First-principles data

LiB2C4 [Cmmm, no. 65], aluminum at the boron position, 1/8 substitution by DFT-PBE → near-Fermi-level density of states (DOS, window half-width ≈ 0.4 eV) 0.154 states/eV per atom
Ru [Fm-3m] by DFT-PBEsol → near-Fermi-level density of states (DOS, window half-width ≈ 0.4 eV) 1.062 states/eV per atom